Calculated properties

When ZrPtSi [Pnma, orthorhombic] (r2SCAN-optimized geometry with lattice parameters b < a < c) is calculated with LAK + Boltzmann transport with a constant mean free path (remark: not checked against measurements), the orbital magnetoresistance with the field perpendicular to the current (three-axis average, field × mean free path = 100 T nm) is 4.1 %, the orbital magnetoresistance with the field perpendicular to the current (three-axis average, field × mean free path = 1000 T nm) is 150 %, the orbital LMR at B × MFP = 100 T nm (mean of three axes) is 1.0 % and the orbital LMR at B × MFP = 1000 T nm (mean of three axes) is 17 %. We ran r2SCAN + Boltzmann transport with a constant mean free path on NaAuIn$_{2}$ [Cmcm, orthorhombic] (relaxed using the r2SCAN functional, a the shortest axis and b the longest) (remark: not checked against measurements) and found that its orbital magnetoresistance with the field perpendicular to the current (three-axis average, field × mean free path = 100 T nm) is 2.8 %, its orbital magnetoresistance with the field perpendicular to the current (three-axis average, field × mean free path = 1000 T nm) is 57 %, its orbital LMR at B × MFP = 100 T nm (mean of three axes) is 1.4 % and its orbital LMR at B × MFP = 1000 T nm (mean of three axes) is 28 %. We ran r2SCAN with spin–orbit coupling + Boltzmann transport with a constant mean free path on Heusler LaAg$_{2}$In (relaxed using the r2SCAN functional) (remark: not checked against measurements; the lattice has imaginary phonons at 295 K in one or more functionals) and found that its orbital magnetoresistance with the field perpendicular to the current (three-axis average, field × mean free path = 100 T nm) is 1.7 %, its orbital magnetoresistance with the field perpendicular to the current (three-axis average, field × mean free path = 1000 T nm) is 66 %, its orbital LMR at B × MFP = 100 T nm (mean of three axes) is 0.60 % and its orbital LMR at B × MFP = 1000 T nm (mean of three axes) is 14 %. When LiIrAl$_{2}$ [Fm-3m, cubic] (relaxed using the r2SCAN functional) is calculated with PBEsol + Boltzmann transport with a constant mean free path (remark: not checked against measurements), the orbital magnetoresistance with the field perpendicular to the current (three-axis average, field × mean free path = 100 T nm) is 0.42 %, the orbital magnetoresistance with the field perpendicular to the current (three-axis average, field × mean free path = 1000 T nm) is 16 %, the orbital LMR at B × MFP = 100 T nm (mean of three axes) is 0.29 % and the orbital LMR at B × MFP = 1000 T nm (mean of three axes) is 11 %. We ran HSE06 + Boltzmann transport with a constant mean free path on CoAs$_{2}$ [Pnnm, orthorhombic] (r2SCAN-optimized geometry with lattice parameters c < a < b) (remark: not checked against measurements) and found that its orbital magnetoresistance with the field perpendicular to the current (three-axis average, field × mean free path = 100 T nm) is 0.30 %, its orbital magnetoresistance with the field perpendicular to the current (three-axis average, field × mean free path = 1000 T nm) is 15 %, its orbital LMR at B × MFP = 100 T nm (mean of three axes) is 0.19 % and its orbital LMR at B × MFP = 1000 T nm (mean of three axes) is 11 %. We ran LAK + Boltzmann transport with a constant mean free path on Li$_{2}$AuGe [F-43m, cubic] (relaxed using the r2SCAN functional) (remark: not checked against measurements) and found that its orbital magnetoresistance with the field perpendicular to the current (three-axis average, field × mean free path = 100 T nm) is 0.62 %, its orbital magnetoresistance with the field perpendicular to the current (three-axis average, field × mean free path = 1000 T nm) is 20 %, its orbital LMR at B × MFP = 100 T nm (mean of three axes) is 0.67 % and its orbital LMR at B × MFP = 1000 T nm (mean of three axes) is 17 %. When RbTe$_{2}$O$_{6}$ [Fd-3m, cubic] (relaxed using the r2SCAN functional) is calculated with LAK + Boltzmann transport with a constant mean free path (remark: not checked against measurements; its Fermi surface is small, so slight doping could change this greatly), the orbital magnetoresistance with the field perpendicular to the current (three-axis average, field × mean free path = 100 T nm) is 9.3 %, the orbital magnetoresistance with the field perpendicular to the current (three-axis average, field × mean free path = 1000 T nm) is 310 %, the orbital LMR at B × MFP = 100 T nm (mean of three axes) is 1.1 % and the orbital LMR at B × MFP = 1000 T nm (mean of three axes) is 10 %. We ran HSE06 + Boltzmann transport with a constant mean free path on ZrAl3-type Pd$_{3}$Tl (relaxed using the r2SCAN functional) (remark: not checked against measurements) and found that its orbital magnetoresistance with the field perpendicular to the current (three-axis average, field × mean free path = 100 T nm) is 3.5 %, its orbital magnetoresistance with the field perpendicular to the current (three-axis average, field × mean free path = 1000 T nm) is 92 %, its orbital LMR at B × MFP = 100 T nm (mean of three axes) is 2.2 % and its orbital LMR at B × MFP = 1000 T nm (mean of three axes) is 58 %. When YRh$_{2}$Ge$_{2}$ [I4/mmm, tetragonal] (relaxed using the r2SCAN functional) is calculated with r2SCAN + Boltzmann transport with a constant mean free path (remark: not checked against measurements), the orbital magnetoresistance with the field perpendicular to the current (three-axis average, field × mean free path = 100 T nm) is 0.78 %, the orbital magnetoresistance with the field perpendicular to the current (three-axis average, field × mean free path = 1000 T nm) is 22 %, the orbital LMR at B × MFP = 100 T nm (mean of three axes) is 0.29 % and the orbital LMR at B × MFP = 1000 T nm (mean of three axes) is 11 %. We ran HSE06 + Boltzmann transport with a constant mean free path on 211 MAX phase Ta$_{2}$AlC (relaxed using the r2SCAN functional) (remark: not checked against measurements) and found that its orbital magnetoresistance with the field perpendicular to the current (three-axis average, field × mean free path = 100 T nm) is 0.72 %, its orbital magnetoresistance with the field perpendicular to the current (three-axis average, field × mean free path = 1000 T nm) is 30 %, its orbital LMR at B × MFP = 100 T nm (mean of three axes) is 0.41 % and its orbital LMR at B × MFP = 1000 T nm (mean of three axes) is 12 %. When B19 WIr (r2SCAN-optimized geometry with lattice parameters b < a < c) is calculated with r2SCAN + Boltzmann transport with a constant mean free path (remark: not checked against measurements), the orbital magnetoresistance with the field perpendicular to the current (three-axis average, field × mean free path = 100 T nm) is 0.87 %, the orbital magnetoresistance with the field perpendicular to the current (three-axis average, field × mean free path = 1000 T nm) is 22 %, the orbital LMR at B × MFP = 100 T nm (mean of three axes) is 0.26 % and the orbital LMR at B × MFP = 1000 T nm (mean of three axes) is 5.5 %. We ran r2SCAN + Boltzmann transport with a constant mean free path on CaIr$_{2}$B$_{2}$ [Fddd, orthorhombic] (r2SCAN-optimized geometry with lattice parameters a < b < c) (remark: not checked against measurements) and found that its orbital magnetoresistance with the field perpendicular to the current (three-axis average, field × mean free path = 100 T nm) is 1.6 %, its orbital magnetoresistance with the field perpendicular to the current (three-axis average, field × mean free path = 1000 T nm) is 52 %, its orbital LMR at B × MFP = 100 T nm (mean of three axes) is 0.78 % and its orbital LMR at B × MFP = 1000 T nm (mean of three axes) is 14 %. We ran LAK + Boltzmann transport with a constant mean free path on θ-TaN [P-6m2] (r2SCAN structure) (remark: not checked against measurements; its Fermi surface is small, so slight doping could change this greatly) and found that its orbital magnetoresistance with the field perpendicular to the current (three-axis average, field × mean free path = 100 T nm) is 1.9 %, its orbital magnetoresistance with the field perpendicular to the current (three-axis average, field × mean free path = 1000 T nm) is 150 %, its orbital LMR at B × MFP = 100 T nm (mean of three axes) is 0.035 % and its orbital LMR at B × MFP = 1000 T nm (mean of three axes) is 0.70 %. We ran r2SCAN + Boltzmann transport with a constant mean free path on tetragonal WSi2 [I4/mmm] (r2SCAN structure) (remark: not checked against measurements) and found that its orbital magnetoresistance with the field perpendicular to the current (three-axis average, field × mean free path = 100 T nm) is 0.40 %, its orbital magnetoresistance with the field perpendicular to the current (three-axis average, field × mean free path = 1000 T nm) is 26 %, its orbital LMR at B × MFP = 100 T nm (mean of three axes) is 0.011 % and its orbital LMR at B × MFP = 1000 T nm (mean of three axes) is 0.51 %. We ran r2SCAN + Boltzmann transport with a constant mean free path on BaAu$_{2}$Sb$_{2}$ [P2$_{1}$/m, monoclinic] (r2SCAN-optimized geometry with lattice parameters b < a < c) (remark: not checked against measurements; without dispersion, so weakly bound layers or chains may lie too far apart) and found that its orbital magnetoresistance with the field perpendicular to the current (three-axis average, field × mean free path = 100 T nm) is 3.4 %, its orbital magnetoresistance with the field perpendicular to the current (three-axis average, field × mean free path = 1000 T nm) is 79 %, its orbital LMR at B × MFP = 100 T nm (mean of three axes) is 1.3 % and its orbital LMR at B × MFP = 1000 T nm (mean of three axes) is 24 %. We ran LAK + Boltzmann transport with a constant mean free path on SrPtIn$_{2}$ [Cmcm, orthorhombic] (relaxed using the r2SCAN functional, a the shortest axis and b the longest) (remark: not checked against measurements) and found that its orbital magnetoresistance with the field perpendicular to the current (three-axis average, field × mean free path = 100 T nm) is 1.6 %, its orbital magnetoresistance with the field perpendicular to the current (three-axis average, field × mean free path = 1000 T nm) is 45 %, its orbital LMR at B × MFP = 100 T nm (mean of three axes) is 0.51 % and its orbital LMR at B × MFP = 1000 T nm (mean of three axes) is 14 %. We ran PBEsol + Boltzmann transport with a constant mean free path on LaCuPb [P63/mmc] (r2SCAN structure) (remark: not checked against measurements) and found that its orbital magnetoresistance with the field perpendicular to the current (three-axis average, field × mean free path = 100 T nm) is 3.0 %, its orbital magnetoresistance with the field perpendicular to the current (three-axis average, field × mean free path = 1000 T nm) is 87 %, its orbital LMR at B × MFP = 100 T nm (mean of three axes) is 0.66 % and its orbital LMR at B × MFP = 1000 T nm (mean of three axes) is 12 %. We ran PBEsol + Boltzmann transport with a constant mean free path on low-temperature LaIr$_{2}$Si$_{2}$ (relaxed using the r2SCAN functional) (remark: not checked against measurements) and found that its orbital magnetoresistance with the field perpendicular to the current (three-axis average, field × mean free path = 100 T nm) is 0.48 %, its orbital magnetoresistance with the field perpendicular to the current (three-axis average, field × mean free path = 1000 T nm) is 20 %, its orbital LMR at B × MFP = 100 T nm (mean of three axes) is 0.22 % and its orbital LMR at B × MFP = 1000 T nm (mean of three axes) is 12 %. When CaCu$_{2}$P$_{2}$ [I4/mmm, tetragonal] (relaxed using the r2SCAN functional) is calculated with HSE06 + Boltzmann transport with a constant mean free path (remark: not checked against measurements), the orbital magnetoresistance with the field perpendicular to the current (three-axis average, field × mean free path = 100 T nm) is 2.2 %, the orbital magnetoresistance with the field perpendicular to the current (three-axis average, field × mean free path = 1000 T nm) is 73 %, the orbital LMR at B × MFP = 100 T nm (mean of three axes) is 0.63 % and the orbital LMR at B × MFP = 1000 T nm (mean of three axes) is 6.9 %. We ran HSE06 + Boltzmann transport with a constant mean free path on Y$_{2}$Ni$_{12}$As$_{7}$ [P-6, hexagonal] (relaxed using the r2SCAN functional) (remark: not checked against measurements) and found that its orbital magnetoresistance with the field perpendicular to the current (three-axis average, field × mean free path = 100 T nm) is 1.6 %, its orbital magnetoresistance with the field perpendicular to the current (three-axis average, field × mean free path = 1000 T nm) is 57 %, its orbital LMR at B × MFP = 100 T nm (mean of three axes) is 0.76 % and its orbital LMR at B × MFP = 1000 T nm (mean of three axes) is 17 %. When LiAu3 [Pm-3m] (r2SCAN structure) is calculated with r2SCAN + Boltzmann transport with a constant mean free path (remark: not checked against measurements), the orbital magnetoresistance with the field perpendicular to the current (three-axis average, field × mean free path = 100 T nm) is 2.7 %, the orbital magnetoresistance with the field perpendicular to the current (three-axis average, field × mean free path = 1000 T nm) is 56 %, the orbital LMR at B × MFP = 100 T nm (mean of three axes) is 0.65 % and the orbital LMR at B × MFP = 1000 T nm (mean of three axes) is 15 %. We ran HSE06 + Boltzmann transport with a constant mean free path on Sr$_{2}$Au$_{6}$Zn$_{3}$ [R-3c, rhombohedral] (relaxed using the r2SCAN functional) (remark: not checked against measurements) and found that its orbital magnetoresistance with the field perpendicular to the current (three-axis average, field × mean free path = 100 T nm) is 7.2 %, its orbital magnetoresistance with the field perpendicular to the current (three-axis average, field × mean free path = 1000 T nm) is 120 %, its orbital LMR at B × MFP = 100 T nm (mean of three axes) is 4.0 % and its orbital LMR at B × MFP = 1000 T nm (mean of three axes) is 53 %. When NaPt$_{3}$B [P6/mmm, hexagonal] (relaxed using the r2SCAN functional) is calculated with HSE06 + Boltzmann transport with a constant mean free path (remark: not checked against measurements), the orbital magnetoresistance with the field perpendicular to the current (three-axis average, field × mean free path = 100 T nm) is 1.6 %, the orbital magnetoresistance with the field perpendicular to the current (three-axis average, field × mean free path = 1000 T nm) is 45 %, the orbital LMR at B × MFP = 100 T nm (mean of three axes) is 0.39 % and the orbital LMR at B × MFP = 1000 T nm (mean of three axes) is 6.3 %. We ran PBEsol + Boltzmann transport with a constant mean free path on Pd$_{13}$Ga$_{5}$ [C2/m, monoclinic] (r2SCAN-optimized geometry with lattice parameters b < c < a) (remark: not checked against measurements) and found that its orbital magnetoresistance with the field perpendicular to the current (three-axis average, field × mean free path = 100 T nm) is 3.7 %, its orbital magnetoresistance with the field perpendicular to the current (three-axis average, field × mean free path = 1000 T nm) is 80 %, its orbital LMR at B × MFP = 100 T nm (mean of three axes) is 1.9 % and its orbital LMR at B × MFP = 1000 T nm (mean of three axes) is 31 %. We ran LAK + Boltzmann transport with a constant mean free path on La$_{2}$NiGa$_{10}$ [I4/mmm, tetragonal] (relaxed using the r2SCAN functional) (remark: not checked against measurements) and found that its orbital magnetoresistance with the field perpendicular to the current (three-axis average, field × mean free path = 100 T nm) is 9.5 %, its orbital magnetoresistance with the field perpendicular to the current (three-axis average, field × mean free path = 1000 T nm) is 220 %, its orbital LMR at B × MFP = 100 T nm (mean of three axes) is 4.5 % and its orbital LMR at B × MFP = 1000 T nm (mean of three axes) is 37 %. When Chevrel LiMo$_{6}$S$_{8}$ (relaxed using the r2SCAN functional) is calculated with r2SCAN + Boltzmann transport with a constant mean free path (remark: not checked against measurements), the orbital magnetoresistance with the field perpendicular to the current (three-axis average, field × mean free path = 100 T nm) is 2.4 %, the orbital magnetoresistance with the field perpendicular to the current (three-axis average, field × mean free path = 1000 T nm) is 52 %, the orbital LMR at B × MFP = 100 T nm (mean of three axes) is 1.6 % and the orbital LMR at B × MFP = 1000 T nm (mean of three axes) is 31 %. When LaPd$_{2}$Ge$_{2}$ [I4/mmm, tetragonal] (relaxed using the r2SCAN functional) is calculated with r2SCAN + Boltzmann transport with a constant mean free path (remark: not checked against measurements), the orbital magnetoresistance with the field perpendicular to the current (three-axis average, field × mean free path = 100 T nm) is 0.72 %, the orbital magnetoresistance with the field perpendicular to the current (three-axis average, field × mean free path = 1000 T nm) is 20 %, the orbital LMR at B × MFP = 100 T nm (mean of three axes) is 0.23 % and the orbital LMR at B × MFP = 1000 T nm (mean of three axes) is 7.8 %. We ran r2SCAN + Boltzmann transport with a constant mean free path on Hf$_{2}$Ga$_{3}$ [Fdd2, orthorhombic] (r2SCAN-optimized geometry with lattice parameters c < a < b) (remark: not checked against measurements) and found that its orbital magnetoresistance with the field perpendicular to the current (three-axis average, field × mean free path = 100 T nm) is 1.4 %, its orbital magnetoresistance with the field perpendicular to the current (three-axis average, field × mean free path = 1000 T nm) is 37 %, its orbital LMR at B × MFP = 100 T nm (mean of three axes) is 0.51 % and its orbital LMR at B × MFP = 1000 T nm (mean of three axes) is 14 %. When K$_{3}$Au$_{5}$In [Imma, orthorhombic] (relaxed using the r2SCAN functional, a the shortest axis and b the longest) is calculated with r2SCAN + Boltzmann transport with a constant mean free path (remark: not checked against measurements), the orbital magnetoresistance with the field perpendicular to the current (three-axis average, field × mean free path = 100 T nm) is 4.6 %, the orbital magnetoresistance with the field perpendicular to the current (three-axis average, field × mean free path = 1000 T nm) is 88 %, the orbital LMR at B × MFP = 100 T nm (mean of three axes) is 2.8 % and the orbital LMR at B × MFP = 1000 T nm (mean of three axes) is 34 %. We ran r2SCAN with spin–orbit coupling + Boltzmann transport with a constant mean free path on Au$_{2}$PbP$_{2}$ [Cmcm, orthorhombic] (relaxed using the r2SCAN functional, a the shortest axis and b the longest) (remark: not checked against measurements) and found that its orbital magnetoresistance with the field perpendicular to the current (three-axis average, field × mean free path = 100 T nm) is 1.8 %, its orbital magnetoresistance with the field perpendicular to the current (three-axis average, field × mean free path = 1000 T nm) is 45 %, its orbital LMR at B × MFP = 100 T nm (mean of three axes) is 0.40 % and its orbital LMR at B × MFP = 1000 T nm (mean of three axes) is 8.6 %. When MgZn2-type CsNa$_{2}$ (relaxed using the r2SCAN functional) is calculated with PBEsol + Boltzmann transport with a constant mean free path (remark: not checked against measurements), the orbital magnetoresistance with the field perpendicular to the current (three-axis average, field × mean free path = 100 T nm) is 3.2 %, the orbital magnetoresistance with the field perpendicular to the current (three-axis average, field × mean free path = 1000 T nm) is 75 %, the orbital LMR at B × MFP = 100 T nm (mean of three axes) is 0.99 % and the orbital LMR at B × MFP = 1000 T nm (mean of three axes) is 12 %. We ran HSE06 + Boltzmann transport with a constant mean free path on Nb3In [Pm-3n] (r2SCAN structure) (remark: not checked against measurements; the lattice has imaginary phonons at 295 K in one or more functionals) and found that its orbital magnetoresistance with the field perpendicular to the current (three-axis average, field × mean free path = 100 T nm) is 2.2 %, its orbital magnetoresistance with the field perpendicular to the current (three-axis average, field × mean free path = 1000 T nm) is 57 %, its orbital LMR at B × MFP = 100 T nm (mean of three axes) is 0.77 % and its orbital LMR at B × MFP = 1000 T nm (mean of three axes) is 8.3 %.